r2SCAN with HSE06 band edges run on O4 Sn1 Zn2 (P4122), substitutional W impurity at the Zn site (W_Zn), at the 4a Wyckoff position with 6 O nearest neighbours, average distance 2.13 Å (remark: a lower state may be missing; an unsure finite-size correction; such peaks were too low in GaN) finished: emission peak if radiative (electron capture at charge +4) = 1.15 eV